Computed values

PBEsol predicts that BaSr3Al2Nb2O12 (I4mm) has a ΔH_f of -3.03 eV atom⁻¹.

AM05 gives NiCoGeSi (Pmn21) (remark: doubtful: it includes the strain energy of another functional's geometry) a ΔH_f of -0.45 eV atom⁻¹.

LDA gives Ga5NP3As (Imm2) (remark: doubtful: it includes the strain energy of another functional's geometry) a ΔH_f of -0.33 eV atom⁻¹.

PBE predicts that Al6SbP2As3 (P31m) has a ΔH_f of -0.49 eV atom⁻¹.

rev-vdW-DF2 gives InGaSeTe (Cm) a ΔH_f of -0.35 eV atom⁻¹.

PBE+D3(BJ) gives hafnium niobium sulfide (HfNbS4) (P2/m) a ΔH_f of -1.38 eV atom⁻¹.

r2SCAN gives Li2In5Ag (I4/mmm) a ΔH_f of -0.19 eV atom⁻¹.

As measured, ZrN (fcc metal lattice, Fm-3m) has a formation enthalpy of -365.3 kJ/mol (298 K). PBEsol gives ZrN (P63/mmc) a ΔH_f of -1.92 eV atom⁻¹.

MACE-MPA-0 (machine-learned potential) predicts that CoNi2Cu (Pmm2) has a ΔH_f of 0.07 eV atom⁻¹.

Measurements on SiO2 (P3221) find a formation enthalpy of -910.94 kJ/mol (alpha quartz). PW91 predicts that α-quartz SiO2 (P3221) (remark: doubtful: it includes the strain energy of another functional's geometry) has a ΔH_f of -2.74 eV atom⁻¹.

PBE+D3(BJ) predicts that a two-dimensional (2D) nanosheet of molybdenum rhenium sulfide (MoReS4) (Cm) (1 layer) has a ΔH_f of -0.60 eV atom⁻¹.

PBE predicts that tantalum germanide (TaGe2) (P6222) has a ΔH_f of -0.23 eV atom⁻¹.